First-principles data

Bi2La (space group C2/m) by anisotropic Eliashberg theory in PBEsol, with spin-orbit coupling → superconducting transition temperature from anisotropic Eliashberg theory including spin-orbit coupling 0.2 K
BiNb6 (space group P4/nmm) by anisotropic Eliashberg theory in PBEsol, with spin-orbit coupling → superconducting transition temperature from anisotropic Eliashberg theory including spin-orbit coupling 10.0 K